Calculated properties

Compound; Space group; Case; Theory; Remark; Electron affinity [eV]; measured
BiNaAsBr; R3m; 2D sheet, 1-layer; r2SCAN; doubtful; 3.65; -
CuLiClBr; P3m1; (11-20) face, film thickness 9.7 Å; PBE; -; 2.97; -
cerussite (lead carbonate); -; (010) face, film thickness 10.5 Å; PBE; -; 3.30; -
InGa3P4; P3m1; (11-20) surface, 7.9 Å film; HSE06@PBE; -; 3.51; -
ordered GeSe0.5Te0.5; Cm; (010) face, film thickness 10.1 Å; HSE06@PBE; -; 3.96; -
CaO (calcia); -; (110) face, film thickness 10.2 Å; r2SCAN; -; 1.09; CaO (Fm-3m): electron affinity 0.8 eV (approximate)
RbYS2; R-3m; (11-20) surface, 4.1 Å film; PBE; -; 2.21; -
B1 magnesium sulphide; -; (001) face, film thickness 10.4 Å; HSE06@PBE; -; 2.22; -
ordered InP0.5Sb0.5; P3m1; (11-20) face, film thickness 6.6 Å; PBE; -; 4.33; -
Sn2Ge2S5Se3; -; 2D sheet; HSE06; doubtful; 5.24; -
Cu2O (dicopper oxide); Pn-3m; (111) face, film thickness 4.9 Å; PBE+U+D3(BJ); -; 3.91; Cu2O (Pn-3m): electron affinity 3.1 eV (approximate value)
CoSbS (cobalt antimony sulfide); P213; (001) face, film thickness 5.8 Å; PBE; -; 4.38; -